DFT results

* TmP5 (P21/m), at 600 K: r2SCAN cutoff frequency for 50% of the phonon heat transport 51 cm⁻¹, cutoff frequency for 90% of the phonon heat transport 140 cm⁻¹
* CaAu2O4 (I41/a), at 600 K: r2SCAN cutoff frequency for 50% of the phonon heat transport 50 cm⁻¹, cutoff frequency for 90% of the phonon heat transport 138 cm⁻¹
* Na2SnTeO6 (P21/c), at 300 K: r2SCAN cutoff frequency for 50% of the phonon heat transport 79 cm⁻¹, cutoff frequency for 90% of the phonon heat transport 223 cm⁻¹
* BaNiAtO6 (C2), at 600 K: r2SCAN+U cutoff frequency for 50% of the phonon heat transport 55 cm⁻¹, cutoff frequency for 90% of the phonon heat transport 147 cm⁻¹